{"compound": "SrHf3O6", "space_group": "R32", "method": "MACE-MPA-0 (machine-learned potential)", "ΔEf [eV atom⁻¹]": -3.13}
{"compound": "ordered GaSe0.5S0.5", "space_group": "R3m, rhombohedral", "method": "r2SCAN+D3(BJ)", "ΔEf [eV atom⁻¹]": -0.74}
{"compound": "TaMoN2", "space_group": "P-6m2", "method": "PBE", "ΔEf [eV atom⁻¹]": -0.70}
{"compound": "Ge2La2Mg", "space_group": "P4/mbm, tetragonal", "method": "LAK", "remark": "doubtful: it includes the strain energy of another functional's geometry", "ΔEf [eV atom⁻¹]": -0.77}
{"compound": "ScCu6Al6", "space_group": "Immm", "method": "PBE", "ΔEf [eV atom⁻¹]": -0.34}
{"compound": "BiS4V", "space_group": "P-6m2, hexagonal", "method": "PBE+D3(BJ)", "ΔEf [eV atom⁻¹]": -0.32}
{"compound": "B8N7P", "space_group": "Fmm2, orthorhombic", "method": "PET-OMat-S (machine-learned potential)", "remark": "doubtful: it includes the strain energy of another functional's geometry", "ΔEf [eV atom⁻¹]": -0.88}
{"compound": "CuHfN2", "space_group": "P3m1, trigonal", "method": "PET-MAD-S 1.6 (machine-learned potential)", "ΔEf [eV atom⁻¹]": -0.82}